Computed values

Calculations on ordered InSb₀.₇₅P₀.₂₅ [P4̄3m] with PBE yield a volume of 33.8 Å³/atom.